* rock-salt zirconium nitride: r²SCAN-L formation energy per atom -1.85 eV/atom [experiment: formation enthalpy -87 kcal/mol (298 K)]
* CrCl2 [Pnnm]: HSE06+D3 (remark: D3 may have made this false) formation energy per atom -1.59 eV/atom [experiment: formation enthalpy -395.4 kJ/mol (orthorhombic, 298 K)]
* cubic perovskite TlMnCl3 [Pm-3m]: rev-vdW-DF2 formation energy per atom -1.21 eV/atom
* luberoite (Pt5Se4): MS2 formation energy per atom -0.27 eV/atom [experiment: formation enthalpy -63.4 kcal/mol (298 K)]